crystal & space group & method & remark & magnetic moment per atom [μB per atom] \\
\hline
RuSiP$_3$ & P$\bar{3}$1c, No. 163 & DFT-r2SCAN & - & 0.0 \\
PtLa$_2$P$_2$ & Pnma, No. 62 & DFT-r2SCAN & - & 0.0 \\
Cu5Zn3FeS9 & P31m & DFT-r2SCAN & - & 0.2 \\
Al4GeAs3 & P-43m & DFT-r2SCAN & - & 0.0 \\
pyrochlore nickel trifluoride & - & DFT-r2SCAN & - & 0.2 \\
Sr6CaBi2F10 & Cmmm & DFT-r2SCAN & - & 0.0 \\
Co3Pt & I4/mmm & DFT-r2SCAN & - & 1.6 \\
ScCsP$_2$Se$_6$ & P2$_1$2$_1$2$_1$, No. 19 & r2SCAN+rVV10 & - & 0.0 \\
Ca$_2$H$_2$O & P$\bar{3}$m1, No. 164 & DFT-HSE06 & - & 0.0 \\
TcNb$_3$Si$_8$ & P4/mmm, No. 123 & DFT-r2SCAN & - & 0.0 \\
NiV$_4$B$_4$ & C2/m, No. 12 & DFT-r2SCAN & - & 0.0 \\
Ga$_2$Bi$_5$O$_5$F$_6$ & P4/mmm, No. 123 & DFT-r2SCAN & - & 0.0 \\
Au3Cr7O12 & P-62m & r2SCAN+U & the magnetic order is undecided & 0.0 \\
TiCu$_2$K$_2$S$_4$ & P4$_2$/mcm, No. 132 & r2SCAN+rVV10 & - & 0.0 \\
AlZnAsTe & Pmn2$_1$, No. 31 & DFT-r2SCAN & - & 0.0 \\
SiO2 & Ibam & DFT-r2SCAN & - & 0.0 \\
Ga$_2$MgN$_2$ & R$\bar{3}$m, No. 166 & DFT-r2SCAN & - & 0.0 \\
chalcopyrite copper indium sulfide & I$\bar{4}$2d, No. 122 & DFT-r2SCAN & - & 0.0 \\
NBrO$_3$ & P2$_1$2$_1$2$_1$, No. 19 & rev-vdW-DF2 & - & 0.0 \\
VLi$_2$O$_2$ & P$\bar{3}$m1, No. 164 & r2SCAN+U & - & 0.0 \\
HgSn3SbAs & P21/m & r2SCAN+rVV10 & - & 0.0 \\
W15Te6Se14S10 & P-6 & HSE06+D3 & - & 0.0 \\
Ta3Se2 & I4/mmm & DFT-PBEsol & - & 0.0 \\
Ag$_2$Mg$_3$Sr & P6/mmm, No. 191 & DFT-r2SCAN & - & 0.0 \\
MoSc$_{10}$N$_{11}$ & C2/m, No. 12 & DFT-PBEsol & - & 0.0 \\
ordered In$_{0.5}$Ga$_{0.5}$Te & P6$_3$mc, No. 186 & DFT-r2SCAN & - & 0.0 \\
Ti2NbWC4 & Cmmm & DFT-r2SCAN & - & 0.0 \\
Sc2Ge2O7 & Fd-3m & r2SCAN+rVV10 & - & 0.0 \\
Be$_{12}$Pd$_3$MgLa$_2$ & P6/mmm, No. 191 & DFT-r2SCAN & - & 0.0 \\
Al$_2$Ca$_3$Ge$_3$O$_{12}$ & I4$_1$/acd, No. 142 & DFT-r2SCAN & - & 0.0 \\
Mg$_6$GeO$_8$ & Fm$\bar{3}$m, No. 225 & DFT-r2SCAN & - & 0.0 \\
Mg30CoTiO32 & P4/mmm & r2SCAN+U & the magnetic order is undecided & 0.0 \\